When Sn<sub>5</sub>Cr<sub>3</sub>Y<sub>2</sub> in No. 72 is calculated with r²SCAN, the crystallographic density D<sub>x</sub> is 6.72 g/cc, the energy relative to competing phases is 172 meV atom⁻¹, the atomization energy per atom is 3.71 eV per atom and the total density of states (TDOS) at E<sub>F</sub> is 0.48 per eV per atom. When Mn<sub>4</sub>GeSe<sub>2</sub> in No. 139 is calculated with r²SCAN, the crystallographic density D<sub>x</sub> is 4.92 g/cc, the energy relative to competing phases is 46 meV atom⁻¹ and the atomization energy per atom is 3.69 eV per atom. We ran r²SCAN on Ga<sub>8</sub>C in No. 2 and found that its crystallographic density D<sub>x</sub> is 5.59 g/cc, its energy relative to competing phases is 41 meV atom⁻¹, its atomization energy per atom is 3.33 eV per atom and its total density of states (TDOS) at E<sub>F</sub> is 0.16 per eV per atom. When VAg<sub>3</sub>O<sub>4</sub> in No. 161 is calculated with r²SCAN, the crystallographic density D<sub>x</sub> is 6.36 g/cc, the energy relative to competing phases is 31 meV atom⁻¹ and the atomization energy per atom is 4.31 eV per atom. We ran GGA-PBEsol on Hf3Fe6H8 in I41/a and found that its crystallographic density D<sub>x</sub> is 10.20 g/cc, its energy relative to competing phases is 149 meV atom⁻¹ and its total density of states (TDOS) at E<sub>F</sub> is 0.57 per eV per atom. When MoSn<sub>2</sub>O<sub>4</sub> in No. 1 is calculated with r2SCAN+rVV10, the crystallographic density D<sub>x</sub> is 5.25 g/cc, the energy relative to competing phases is 67 meV atom⁻¹ and the atomization energy per atom is 5.17 eV per atom. We ran r2SCAN+rVV10 on SnIn<sub>2</sub>O<sub>2</sub> in No. 147 and found that its crystallographic density D<sub>x</sub> is 7.14 g/cc, its energy relative to competing phases is 70 meV atom⁻¹, its atomization energy per atom is 4.09 eV per atom and its total density of states (TDOS) at E<sub>F</sub> is 0.15 per eV per atom. We ran r²SCAN on Tc<sub>5</sub>Sr<sub>4</sub>O<sub>15</sub> in No. 166 and found that its crystallographic density D<sub>x</sub> is 5.98 g/cc, its energy relative to competing phases is 27 meV atom⁻¹, its atomization energy per atom is 5.64 eV per atom and its total density of states (TDOS) at E<sub>F</sub> is 0.35 per eV per atom. We ran r2SCAN+rVV10 on CrSBr in P-3m1 and found that its crystallographic density D<sub>x</sub> is 4.27 g/cc and its atomization energy per atom is 3.79 eV per atom. In the lab, CrSBr (Pmmn) shows a density of 4.099 g/cm³ (single crystal, 294 K, X-ray density, single-crystal X-ray diffraction). When Ti<sub>2</sub>O<sub>3</sub> in No. 71 is calculated with r2SCAN+U, the crystallographic density D<sub>x</sub> is 4.23 g/cc. As measured, Ti2O3 (corundum, R-3c) has a density of 4486 kg/m³ (calculated density). When Ru<sub>2</sub>Co<sub>2</sub>MnB in No. 194 is calculated with r²SCAN, the crystallographic density D<sub>x</sub> is 9.47 g/cc, the energy relative to competing phases is 300 meV atom⁻¹, the atomization energy per atom is 5.14 eV per atom and the total density of states (TDOS) at E<sub>F</sub> is 0.78 per eV per atom. We ran r²SCAN on Al<sub>20</sub>Fe<sub>10</sub>Mo<sub>3</sub>Si<sub>6</sub> in No. 139 and found that its crystallographic density D<sub>x</sub> is 5.09 g/cc, its energy relative to competing phases is 23 meV atom⁻¹, its atomization energy per atom is 4.47 eV per atom and its total density of states (TDOS) at E<sub>F</sub> is 0.07 per eV per atom. We ran r²SCAN on Ti<sub>3</sub>HfN in No. 31 and found that its crystallographic density D<sub>x</sub> is 7.18 g/cc, its energy relative to competing phases is 53 meV atom⁻¹, its atomization energy per atom is 5.88 eV per atom and its total density of states (TDOS) at E<sub>F</sub> is 0.59 per eV per atom. When Rh<sub>3</sub>La<sub>5</sub>Se<sub>2</sub> in No. 166 is calculated with r²SCAN, the crystallographic density D<sub>x</sub> is 7.12 g/cc, the energy relative to competing phases is 57 meV atom⁻¹ and the total density of states (TDOS) at E<sub>F</sub> is 0.32 per eV per atom. We ran r2SCAN+rVV10 on BaZnTi2N4 in P213 and found that its crystallographic density D<sub>x</sub> is 5.06 g/cc, its energy relative to competing phases is 34 meV atom⁻¹ and its atomization energy per atom is 5.43 eV per atom. When Mn<sub>4</sub>LuSi<sub>3</sub>N in No. 63 is calculated with r²SCAN, the crystallographic density D<sub>x</sub> is 7.19 g/cc and the atomization energy per atom is 4.58 eV per atom. When Ge<sub>3</sub>MoN<sub>4</sub> in No. 2 is calculated with r2SCAN+rVV10, the crystallographic density D<sub>x</sub> is 5.67 g/cc, the energy relative to competing phases is 27 meV atom⁻¹, the atomization energy per atom is 4.96 eV per atom and the total density of states (TDOS) at E<sub>F</sub> is 0.04 per eV per atom. We ran r2SCAN+rVV10 on BiAuTeSe in Cm and found that its crystallographic density D<sub>x</sub> is 9.66 g/cc, its atomization energy per atom is 3.00 eV per atom and its total density of states (TDOS) at E<sub>F</sub> is 0.241 per eV per atom. When TiAlN in No. 166 is calculated with r²SCAN, the crystallographic density D<sub>x</sub> is 4.31 g/cc, the atomization energy per atom is 5.61 eV per atom and the total density of states (TDOS) at E<sub>F</sub> is 0.382 per eV per atom. We ran r2SCAN+rVV10 on ReTe<sub>2</sub>Cl<sub>12</sub> in No. 2 and found that its crystallographic density D<sub>x</sub> is 3.56 g/cc, its energy relative to competing phases is -16 meV atom⁻¹ and its atomization energy per atom is 2.77 eV per atom. When ScTeI7 in C2/m is calculated with r2SCAN+rVV10, the crystallographic density D<sub>x</sub> is 4.86 g/cc, the energy relative to competing phases is 7 meV atom⁻¹ and the atomization energy per atom is 2.58 eV per atom. When Na3NbO4 in I-43m is calculated with r²SCAN, the crystallographic density D<sub>x</sub> is 3.89 g/cc, the energy relative to competing phases is -102 meV atom⁻¹ and the atomization energy per atom is 5.06 eV per atom. When Na3NbO4 (monoclinic, C2/m) is measured, the density is 3.84 g/cm³. When Ti<sub>3</sub>ScN<sub>5</sub> in No. 2 is calculated with r²SCAN, the crystallographic density D<sub>x</sub> is 4.38 g/cc, the energy relative to competing phases is 55 meV atom⁻¹ and the atomization energy per atom is 6.43 eV per atom. We ran r2SCAN+rVV10 on VSbP in No. 31 and found that its crystallographic density D<sub>x</sub> is 5.69 g/cc, its energy relative to competing phases is 367 meV atom⁻¹, its atomization energy per atom is 4.01 eV per atom and its total density of states (TDOS) at E<sub>F</sub> is 0.44 per eV per atom.